1. tetragonal Fe2Pd3Cu in P4/mmm: r2SCAN+rVV10 volume per atom 13.4 Å^3/atom